Computed values

## monoclinic TlIn5S8 in Cm
an optimally tuned hybrid (PBE-based) results
tuned share of exact exchange at short range: 23.8 %
spread of the Wannier function that it's tuned on: 2.56 Å²

## trigonal SrSiTeO6 in P312
an optimally tuned hybrid (PBE-based) results
tuned share of exact exchange at short range: 28.9 %
spread of the Wannier function that it's tuned on: 0.91 Å²

## orthorhombic Zn3Hf2O7 in Cmc21
an optimally tuned hybrid (PBE-based) results
tuned share of exact exchange at short range: 26.2 %
spread of the Wannier function that it's tuned on: 1.06 Å²

## orthorhombic Y2TiO5 in Pnma
an optimally tuned hybrid (PBE-based) results
tuned share of exact exchange at short range: 27.3 %
spread of the Wannier function that it's tuned on: 1.22 Å²

## scheelite-type ZrGeO4
an optimally tuned hybrid (PBE-based) results
tuned share of exact exchange at short range: 26.4 %
spread of the Wannier function that it's tuned on: 1.02 Å²

## defect chalcopyrite CdGa2Te4
an optimally tuned hybrid (PBE-based) results
tuned share of exact exchange at short range: 29.6 %
spread of the Wannier function that it's tuned on: 3.69 Å²

## tetragonal BeCdGe2P4 in I-4
an optimally tuned hybrid (PBE-based) results
tuned share of exact exchange at short range: 20.8 %
spread of the Wannier function that it's tuned on: 3.47 Å²

## monoclinic MgSiAsP in Cc
an optimally tuned hybrid (PBE-based) results
tuned share of exact exchange at short range: 28.2 %
spread of the Wannier function that it's tuned on: 3.11 Å²

## monoclinic Sr2Ge3O8 in C2/m
an optimally tuned hybrid (PBE-based) results
tuned share of exact exchange at short range: 27.7 %
spread of the Wannier function that it's tuned on: 0.96 Å²

## orthorhombic ZnSiN2 in Pna21
an optimally tuned hybrid (PBE-based) results
tuned share of exact exchange at short range: 26.0 %
spread of the Wannier function that it's tuned on: 1.36 Å²

## BiScSe3 in Pnma
an optimally tuned hybrid (PBE-based) results
tuned share of exact exchange at short range: 31.2 %
spread of the Wannier function that it's tuned on: 2.58 Å²

## cubic double perovskite Sr2AlTaO6
an optimally tuned hybrid (PBE-based) results
tuned share of exact exchange at short range: 27.2 %
spread of the Wannier function that it's tuned on: 1.18 Å²

## monoclinic CsTh2(PO4)3 in C2/c
an optimally tuned hybrid (PBE-based) results
tuned share of exact exchange at short range: 34.4 %
spread of the Wannier function that it's tuned on: 0.90 Å²

## AgZnGaS3 in Cm
an optimally tuned hybrid (PBE-based) results
tuned share of exact exchange at short range: 28.5 %
spread of the Wannier function that it's tuned on: 2.12 Å²

## orthorhombic SrZn2O3 in Immm
an optimally tuned hybrid (PBE-based) results
tuned share of exact exchange at short range: 26.4 %
spread of the Wannier function that it's tuned on: 1.15 Å²

## ZrNF in P21/c
an optimally tuned hybrid (PBE-based) results
tuned share of exact exchange at short range: 17.0 %
spread of the Wannier function that it's tuned on: 1.91 Å²